When SrGaP in P4/nmm is calculated with r2SCAN+rVV10, the cell volume per atom is 26.8 A^3/atom.

When Mn5Ni in P-62m is calculated with DFT-PBEsol, the cell volume per atom is 10.3 A^3/atom.

When Ca3ZnAl3Ga2 in P-62m is calculated with r2SCAN+D3(BJ), the density of electronic states g(E) within roughly 0.2 eV on either side of the Fermi level is 0.365 states/eV per atom.

When CsPbI3 in I4/mcm is calculated with PET-OMat-S (machine-learned potential) (remark: without LO-TO splitting), the top zone-centre optical mode is 108 cm⁻¹.

We ran DFT (LDA) on HgSnSeTe in P3m1 (on the lattice of HgZnSeTe) and found that its density of electronic states g(E) within roughly 0.4 eV on either side of the Fermi level is 0.232 states/eV per atom.

We ran DFT-PBEsol on NbRhCu4 in F-43m and found that its G_Hill is 90.17 GPa, its VRH Young's modulus is 236.8 GPa, its C11 is 348.6 GPa, its C12 is 142.1 GPa, its C44 is 82.36 GPa and its free-carrier plasma energy averaged over all directions is 2.350 eV.

We ran vdW-DF-cx on BaYIn2 in P4/mmm and found that its density of electronic states g(E) within roughly 0.2 eV on either side of the Fermi level is 0.698 states/eV per atom and its average Fermi velocity is 4.299 10⁵ m/s.

When In6PSb5 in C222 (at 1 GPa) is calculated with DFT-r2SCAN, the cell volume per atom is 32.8 A^3/atom.